Simulation summary

Calculations on tetragonal Hf$_2$Ba$_3$O$_7$ (I4/mmm, tetragonal) with DFT (PBEsol) yield a softest optical mode frequency at q = 0 (negative if unstable) of 61.45 cm-1, an average high-frequency dielectric constant of 4.567, a directionally averaged long-wavelength refractive index of 2.137 and a birefringence Δn (n$_e$ − n$_o$) of 0.014.
Calculations on rhombohedral LaAgO$_2$ (R$\bar{3}$m, rhombohedral) with hybrid DFT (HSE06) yield a softest optical mode frequency at q = 0 (negative if unstable) of 84.94 cm-1.
Calculations on orthorhombic TlKS$_3$ (Cmc2$_1$, orthorhombic) (+3.38% shear strain between [001] and [010]) with DFT (PBEsol) yield a softest optical mode frequency at q = 0 (negative if unstable) of 19.85 cm-1.
Calculations on Ti2MoRu (P4/mmm) with hybrid DFT (HSE06) yield a softest optical mode frequency at q = 0 (negative if unstable) of 156.7 cm-1.